CdCN2 (cadmium cyanamide) (C2/m) / r2SCAN+rVV10 / maximum zone-centre vibrational frequency of the computational cell: 2047 1/cm